{"compound": "the gas-phase reaction Zr(NMe2)3(Me-amd) → Zr(NMe2)2(Me-amd) + NMe2", "system": "Me-amd: N,N'-dimethylacetamidinato", "method": "PBE0-D3(BJ)", "remark": "not checked against measurements", "bond dissociation enthalpy at 298 K [kJ/mol]": 335.9, "reaction entropy at 298 K and 1 bar [J/(mol K)]": 198}